Calculated properties

We ran r2SCAN on Sc3CoRu2 (Cmmm) and found that its formation energy per atom is -0.48 eV per atom.

We ran HSE06 on CuGaTeS (Cc) and found that its formation energy per atom is -0.54 eV per atom.

We ran the study of a defect in DD-RSH-CAM (on r2SCAN+rVV10's structures) on a S interstitial in orthorhombic Al<sub>4</sub>ZnS<sub>7</sub> (Pmn2<sub>1</sub>) and found that its E<sub>C</sub> − E<sub>D</sub> (DD-RSH-CAM) is 3.95 eV, its defect acceptor ionization energy E<sub>A</sub> − E<sub>V</sub> from DD-RSH-CAM is 2.60 eV and its distance of the deepest charge transition level from the closer band edge, calculated with DD-RSH-CAM is 2.60 eV.

We ran r2SCAN on rhombohedral CuCo<sub>8</sub>Zr<sub>3</sub> (R-3m) (remark: the magnetic order is undecided) and found that its total magnetic moment per atom is 0.00 μ_B/atom.

We ran r2SCAN on monoclinic Sn<sub>13</sub>O<sub>10</sub>F<sub>6</sub> (C2/c) and found that its shear elastic modulus is 8 GPa and its E-modulus is 21 GPa.

We ran HSEsol on rhombohedral Ga<sub>2</sub>Sr<sub>3</sub>O<sub>6</sub> (R3) and found that its theoretical VBM–CBM gap is 4.56 eV.

We ran HSE06 on orthorhombic WVCsO<sub>6</sub> (Ima2) and found that its theoretical VBM–CBM gap is 3.87 eV.

When interstitial Ni in tetragonal MoZrN (P4/nmm) is calculated with r2SCAN, the binding energy for single-Ni insertion is -5.02 eV, the V(host + one Ni atom) − V(host) is 15.1 Å³ and the Ni-induced change in net cell magnetic moment (one atom added) is 0.00 μB.

When tetragonal InZn<sub>2</sub>AgTe<sub>4</sub> (I-42m) is calculated with HSE06, the theoretical VBM–CBM gap is 1.47 eV.

We ran HSE06 with spin-orbit coupling on orthorhombic Rb<sub>2</sub>BiI<sub>5</sub>O<sub>15</sub> (Aem2) and found that its difference between the direct and fundamental band gaps (HSE06+SOC) is 0.02 eV and its SOC-induced band gap narrowing (HSE06) is 0.37 eV.

When the (211) surface of CuAl2S4 (Fd-3m) is calculated with r2SCAN, the surface energy per unit area is 0.41 J/m2.

We ran HSE06 on tetragonal ZnLaPO (P4/nmm) and found that its total magnetic moment per atom is 0.00 μ_B/atom.

We ran HSE06 on monoclinic ordered ZnSnSb<sub>1.5</sub>P<sub>0.5</sub> (C2) and found that its theoretical minimum direct band gap is 0.64 eV and its theoretical E<sub>g</sub> (with SOC) is 0.48 eV.

When orthorhombic OsYB<sub>2</sub> (Pnma) is calculated with r2SCAN, the volume is 12.4 Å³/atom.

When monoclinic Fe<sub>3</sub>Se<sub>4</sub>S<sub>2</sub> (Pm) is calculated with HSE06, the theoretical minimum direct band gap is 1.53 eV and the theoretical E<sub>g</sub> (with SOC) is 1.52 eV.

When the (11-1) face of monoclinic V<sub>2</sub>O<sub>3</sub> is calculated with r2SCAN+U, the surface energy per unit area is 1.42 J/m2.